When Sr3Ga2Al4 (space group C2/m) is calculated with r²SCAN, the plasma frequency is 2.51 eV, the rms Fermi velocity is 4.16 ×10⁵ m/s, the resistivity times mean free path is 34.8 ×10⁻¹⁶ Ω m², the lowest plasma frequency is 1.99 eV, the highest plasma frequency is 3.16 eV and the resistivity times mean free path along best axis is 21.9 ×10⁻¹⁶ Ω m².

We ran r2SCAN+rVV10 on rhombohedral FrBiS2 (space group R-3m) and found that its field gradient Vzz (S) is -1.72 ×10²¹ V/m², its field gradient's asymmetry (S) is 0.00, its quadrupole coupling size (S) is 2.89 MHz and its highest NQR line (S) is 1.44 MHz.